r2SCAN+rVV10 gives the cubic ScPt3(110)/orthorhombic PbZrO3(001) interface (remark: this method failed a lab check: work of separation) a W_sep of 1.97 J/m^2.
r2SCAN+rVV10 with HSE06 band edges predicts that orthorhombic BaGeO3(001) with a cubic TiN(100) overlayer (remark: this method failed a lab check: a barrier's change between two metals on one substrate) has an electron injection barrier of 0.0996 eV and a hole injection barrier of 5.41 eV.
r2SCAN+rVV10 gives the tetragonal Ta2Si(101)/orthorhombic PtSi(101) interface, lattice match 3 a W_sep of 3.66 J/m^2, a shortest interatomic distance across the interface of 2.32 Å and a work function of Ta2Si minus that of PtSi of -1.06 eV.
r2SCAN+rVV10 predicts that the rhombohedral Ti2O3(01-12)/hexagonal Ru(10-11) interface has a W_sep of 3.18 J/m^2, a shortest interatomic distance across the interface of 2.18 Å and a work function of Ti2O3 minus that of Ru of -2.11 eV.
r2SCAN+rVV10 gives the tetragonal MgF2(100)/cubic ZnSe(100) interface a W_sep of 0.207 J/m^2, a shortest interatomic distance across the interface of 2.35 Å and an interfacial dipole shift of -0.0666 eV.
r2SCAN+rVV10 with HSE06 band edges predicts that trigonal SrMg2Bi2(0001)/cubic Cs2SnCl6(111) has a valence-band edge of SrMg2Bi2 above that of Cs2SnCl6 of 4.24 eV and a conduction-band edge of SrMg2Bi2 above that of Cs2SnCl6 of 0.884 eV.
r2SCAN+rVV10 gives the antifluorite Na2Te(111)/cubic GaSb(111)B interface, lattice match 2 a W_sep of 0.530 J/m^2, a shortest interatomic distance across the interface of 2.60 Å and an interfacial dipole shift of -1.62 eV.
r2SCAN+rVV10 with HSE06 band edges predicts that Mo0.5W0.5S2 on WSeTe has a conduction-band edge of Mo0.5W0.5S2 above that of WSeTe of -0.787 eV.
r2SCAN+rVV10 predicts that the cubic AlAs(110)/hexagonal ZnS(10-10) [4H polytype] interface has a W_sep of 0.557 J/m^2, a shortest interatomic distance across the interface of 2.34 Å and an interfacial dipole shift of -0.398 eV.
r2SCAN+rVV10 predicts that the cubic Ir(110)/monoclinic Zn2V2O7(021) interface (remark: this method failed a lab check: work of separation) has a W_sep of 1.87 J/m^2.
r2SCAN+rVV10 with HSE06 band edges predicts that cubic Mg3NF3(100)/monoclinic Ga2O3(100) has a valence-band edge of Mg3NF3 above that of Ga2O3 of 1.53 eV and a conduction-band edge of Mg3NF3 above that of Ga2O3 of 2.85 eV.
HSE06 with r2SCAN's spin-orbit shift predicts that the 2D heterostructure WSeTe/PbI2 has a theoretical band gap E_g of PbI2 of 2.54 eV and a theoretical band gap E_g of WSeTe of 1.49 eV.